Calculated properties

Formula & Method & Result \\
\hline
β-Ga1.25Al0.75O3/β-Ga2O3 heterojunction (substrate: β-Ga1.25Al0.75O3(−201)) & a dielectric-dependent hybrid + SOC & conduction band offset ΔE$_{c}$ (positive if lower in β-Ga1.25Al0.75O3) -0.597 eV; theoretical E$_{g}$(β-Ga1.25Al0.75O3) 5.95 eV; theoretical E$_{g}$(β-Ga$_{2}$O$_{3}$) 5.21 eV \\
Cu$_{2}$HgSiSe$_{4}$(110)/HoN(100) interface & r2SCAN+rVV10 & work of separation 0.622 J m-2; minimum atom–atom distance between film and substrate 2.15 Å; interfacial dipole shift 1.07 eV \\
LaS(100)/Au(100) interface & r2SCAN+rVV10 & work of separation 2.18 J m-2; minimum atom–atom distance between film and substrate 3.23 Å; ΔΦ (LaS relative to Au) -3.11 eV \\
AuCu3-type YSn$_{3}$ & r2SCAN & cell volume per atom 25.9 Å³ per atom \\